Simulation summary

At the PBEsol level, the (10-10) face of Sc$_{6}$IrAs$_{2}$ (scandium iridium arsenide) (P-62m) (d$_{slab}$ = 19.0 Å) shows a DOS near E$_{F}$ (about ±0.2 eV) of 1.187 states/eV per atom. At the r²SCAN level, the (010) face of In$_{2}$Al$_{3}$As$_{5}$ (indium aluminum arsenide) (Cm) (d$_{slab}$ = 4.1 Å) shows an E$_{vac}$ − E$_{VBM}$ of 5.68 eV. At the PBEsol level, CaCdPH (P6$_{3}$mc) shows a Debye temperature (elastic) of 375.7 K. According to PBEsol, the (010) face of Co$_{6}$Ga$_{5}$Ge (cobalt gallium germanide) (Cmmm) (d$_{slab}$ = 12.1 Å) has a surface energy γ of 1.45 J m⁻². At the HSE12s level, the (100) face of Ta-Au-Al compound TaAuAl (P4/nmm) (d$_{slab}$ = 8.5 Å) (remark: doubtful: it includes the strain energy of another functional's geometry) shows a surface energy γ of 2.02 J m⁻². At the rMS-RPBEl level, the (111) face of Pd-Ag compound Pd$_{3}$Ag (Pm-3m) (d$_{slab}$ = 9.0 Å) (remark: doubtful: it includes the strain energy of another functional's geometry) shows a surface energy γ of 1.23 J m⁻². According to PBEsol, the (10-10) surface of Nb3V3Pt2 (R32) (8.1 Å film) has a surface energy γ of 2.83 J m⁻². At the MS0 level, Ti4Co3IrGe4 (Pm) (remark: doubtful: it includes the strain energy of another functional's geometry) shows a ΔE$_{mix}$ vs. Pnma TiIrGe and Pnma TiCoGe of 4.017 meV atom⁻¹. At the HSE12s level, the Au-Sn-Bi compound Au$_{3}$SnBi$_{3}$ (R-3) shows a DOS near E$_{F}$ (about ±0.4 eV) of 0.409 states/eV per atom. According to r²SCAN-L, an Au atom occupying a Zn lattice site (AuZn) in Ca-Zn-Al compound Ca$_{2}$Zn$_{3}$Al (P6$_{3}$/mmc) (1 out of 18) has a DOS near E$_{F}$ (about ±0.4 eV) of 0.397 states/eV per atom. According to MS0, CrP$_{4}$ (chromium phosphide) (C2/c) has a cell volume per atom of 14.9 Å³/atom. At the r²SCAN level, La substituting for Sr in SrNbNO2 (P4mm) (1 in 8) shows a lattice parameter a of 3.955 Å, a c lattice constant of 4.439 Å, a doped-site bond distance d$_{avg}$, averaged over the 8 nearest neighbours of 2.654 Å and a ΔV$_{atom}$/V$_{atom}$ of -1.101 %. According to HSE06, a neutral Ca-site vacancy (VCa) (16-fold site) in Ca-Pt-Ni compound Ca$_{3}$Pt$_{2}$Ni$_{7}$ (R-3m) (36-atom simulation cell) (remark: doubtful) has a total spin moment m$_{s}$ of the cell of 14.24 Bohr magnetons. At the BLYP level, a neutral Fe antisite on the Pt site (FePt) in Fe-Pt compound Fe$_{3}$Pt (Pm-3n) (32-atom simulation cell, Fe-rich chemical potentials) (remark: doubtful: it includes the strain energy of another functional's geometry) shows an E$_{form}$ of -0.27 eV. According to LDA, an ultrathin sheet of HfSTe (P2/m) (1-layer-thick film) (remark: doubtful: it includes the strain energy of another functional's geometry) has a ΔH$_{f}$ of -1.17 eV per atom. According to GAM, a neutral Co-site vacancy (VCo) (site 1 of 5) in Co-Ni compound Co$_{7}$Ni$_{5}$ (Pmm2) (36-atom simulation cell, Ni-rich chemical potentials) (remark: doubtful: it includes the strain energy of another functional's geometry) has an E$_{form}$ of 2.27 eV. According to PBEsol, NdAuSb$_{2}$ (neodymium gold antimonide) (P4/nmm) has a ΔH$_{f}$ of -0.74 eV per atom. At the LDA level, Cu9Al2Ge (P4/mmm) shows a DOS near E$_{F}$ (about ±0.4 eV) of 0.294 states/eV per atom. At the PET-MAD-S 1.6 (machine-learned potential) level, the (001) surface of Hf2C (Fd-3m) (13.8 Å film) shows a surface energy γ of 1.96 J m⁻². According to MACE-MPA-0 (machine-learned potential), a neutral Au-site vacancy (VAu) (10-fold site) in MgAu$_{5}$As (magnesium gold arsenide) (P4/mmm) (28-atom supercell, elemental reference states) has an E$_{form}$ of 0.34 eV. At the r²SCAN+SOC level, a neutral Sn-site vacancy (VSn) (site 1 of 3) in La-Ta-Sn compound LaTa$_{6}$Sn$_{6}$ (P6/mmm) (26-atom simulation cell) shows a DOS near E$_{F}$ (about ±0.4 eV) of 0.519 states/eV per atom. At the LDA level, a neutral O-site vacancy (VO) (site 7 of 9) in K$_{3}$TaNb$_{2}$O$_{9}$ (potassium tantalum niobium oxide) (Pm) (30-atom simulation cell) (remark: doubtful) shows a total spin moment m$_{s}$ of the cell of 0.397 Bohr magnetons and a maximum atom-resolved spin moment of 0.080 Bohr magnetons. At the PET-OMat-S (machine-learned potential) level, the (10-11) face of Hf-Mn-Sn compound HfMn$_{6}$Sn$_{6}$ (P6/mmm) (d$_{slab}$ = 4.1 Å) shows a surface energy γ of 1.01 J m⁻². At the PBEsol level, Zn substituting for Ni (next to 2 Ir and 10 Ni) in IrNi7 (Fm-3m) (1 in 28) shows a lattice parameter a of 7.065 Å, a doped-site bond distance d$_{avg}$, averaged over the 12 nearest neighbours of 2.520 Å and a ΔV$_{atom}$/V$_{atom}$ of 0.604 %.